Simulation summary

## Ba3CuRu2O9 in No. 12
DFT-r2SCAN results
elastic constant (C46): -12.3 GPa

## Y4ScRh5 in No. 123
DFT-r2SCAN results
unscreened plasma energy of free electrons: 4.59 eV
lowest plasmon: 10.82 eV
plasmonic quality −ε1/ε2 at 633 nm: 0.50
sunlight absorbed by an opaque piece: 40 %
daylight through a 10 nm film: 46 %
width of hyperbolic range: 0.00 eV

## MgBr2 in P-3m1
r2SCAN+rVV10 shifted to the HSE06 gap results
refractive index at 589 nm (across c): 1.88
refractive index at 589 nm (along c): 1.86

## NaNpWO4(SO4) in C2
DFT-r2SCAN results
volume: 13.0 Å³ per atom

## BaNi2N4 in No. 65
DFT-r2SCAN results
field gradient Vzz (Ba): -5.37 ×10²¹ V/m²
field gradient's asymmetry (Ba): 0.64
quadrupole coupling size (Ba): 30.7 MHz
highest NQR line (Ba): 16.3 MHz
field gradient Vzz (Ni): 2.86 ×10²¹ V/m²
field gradient's asymmetry (Ni): 0.65

## Ti2PdCu in No. 123
DFT-r2SCAN results
interband ε2 (0.5 eV): 73
interband ε2 (0.75 eV): 39
interband ε2 (1 eV): 32
interband ε2 (1.25 eV): 24
interband ε2 (1.5 eV): 18
interband ε2 (2 eV): 12

## CeTe2S in No. 63
r2SCAN+rVV10 results
energy of formation: -1.40 eV per atom

## Cs5SiP3 in No. 62
r2SCAN+rVV10 results
shear modulus: 8.6 GPa
Young's modulus: 22.3 GPa
Poisson ratio: 0.30
density: 4.05 g/cm³
hydrostatic bulk modulus: 18.5 GPa
universal anisotropy index: 0.32

## Y2CuSn2 in No. 12
DFT-r2SCAN results
field gradient Vzz (Cu): 1.06 ×10²¹ V/m²
field gradient's asymmetry (Cu): 0.05
quadrupole coupling size (Cu): 5.62 MHz
highest NQR line (Cu): 2.81 MHz

## La6ScTe8 in No. 148
r2SCAN+rVV10 results
field gradient Vzz (La): -4.02 ×10²¹ V/m²
field gradient's asymmetry (La): 0.36
quadrupole coupling size (La): 20.0 MHz
highest NQR line (La): 4.24 MHz
field gradient Vzz (Sc): 1.53 ×10²¹ V/m²
field gradient's asymmetry (Sc): 0.00

## CeCl2F2 in No. 65
r2SCAN+rVV10 shifted to the HSE06 gap results
refractive index at long wavelengths: 2.11
electronic permittivity: 4.47
refractive index at 589 nm: 2.44
birefringence at long wavelengths: 0.496
birefringence at 589 nm: 0.880
onset of direct absorption at 1 per μm: 2.29 eV

## Ba2IrSbN in P4/mmm
r2SCAN+rVV10 results
reflectance (450 nm): 40 %
reflectance (550 nm): 45 %
reflectance (633 nm): 48 %
reflectance (650 nm): 48 %